Calculated properties

- Al6 Pd1 Zn1 [Pmmm, orthorhombic]: r2SCAN meta-GGA (remark: doubtful: it includes the strain energy of another functional's geometry) heat of formation -0.2 eV/atom